Simulation summary

1. HI adsorbed on Mo(110) precovered with 1.1 PhMe per nm², 1.75 nm² cell: r2SCAN+rVV10//rev-vdW-DF2 (remark: the same calculation in rev-vdW-DF2 missed its lab check on clean surfaces; an adsorbed state may be short-lived; the clean surface's cell may differ in width) adsorption energy penalty vs. the clean surface (positive = weaker binding) 0.08 eV
2. hydroxylated α-cristobalite SiO$_{2}$(101) (single silanols, 4.9 OH/nm²), band of the Hf-O stretch of OH bonded to Hf (mixed with the bend of OH bonded to Hf; the 3rd highest in wavenumber of 3 such; 2 modes per cell) at the reacting site before the step Hf-O-H* + TiCl4 → Hf-O-TiCl3* + HCl (earlier: HfCl4 binds at O-H and loses Cl as HCl, then H2O replaces the grafted group's Cl with OH, releasing HCl (three times)), 1.6 nm² cell: DFT (PBEsol) (remark: such values missed their lab check in r2SCAN+rVV10) intensity-weighted mean harmonic frequency 532 cm-1
3. surface reaction CHCHCHCHCHCHO(ads) + O(ads) → CHCHCCHCHCHO(ads) + OH(ads) on Rh(100): harmonic transition-state theory on RPBE//rev-vdW-DF2 log10 of the forward rate constant in s⁻¹ at 200 °C, per site at unit coverages -2.2, log10 of the forward rate constant in s⁻¹ at 300 °C, per site at unit coverages 0.4, log10 of the forward rate constant in s⁻¹ at 400 °C, per site at unit coverages 2.3, log10(k$_{rev}$/s⁻¹) at 300 °C, per site at unit coverages -0.2
4. fluorinated ZnO(10$\bar{1}$0) surface of wurtzite, 11.9 F per nm², surface Zn atom (bonded to 3 F and O, and to Cl of the adsorbate; 1.4 Å below the adsorbate-free surface's top heavy atom) beside reacted AlCl3 (split into AlCl2 (on F and O) and Cl (on Zn)), coverage 0.75 per nm²: HSE06 ΔSCF on r2SCAN+rVV10 geometries (remark: its lab check passed, but had no case like this; the surface is metastable, as it has a lower form; other products may be lower) Zn 2p3/2 CLS relative to the substrate component 0.74 eV